Within hybrid DFT (HSE06), V_O near the interface of orthorhombic Hf<sub>0.5</sub>Zr<sub>0.5</sub>O<sub>2</sub> with its (100) face on amorphous Al<sub>2</sub>O<sub>3</sub> (2.8 Å into the orthorhombic Hf0.5Zr0.5O2 from interface 2, at a site bonded to 2 Hf + 2 Zr) (remark: one site in one model; this method missed its lab check) is found to have an optical charge transition level from +1 to 0 with respect to the VBM of orthorhombic-phase Hf<sub>0.5</sub>Zr<sub>0.5</sub>O<sub>2</sub>, positive upward of 4.90 eV, a lattice relaxation energy following the vertical +1 → 0 transition of 0.99 eV, an optical charge transition level from 0 to +1 with respect to the VBM of orthorhombic-phase Hf<sub>0.5</sub>Zr<sub>0.5</sub>O<sub>2</sub>, positive upward of 2.87 eV, a lattice relaxation energy following the vertical 0 → +1 transition of 1.04 eV and a total mass-weighted displacement, +1/0 of 3.0 amu^½ Å.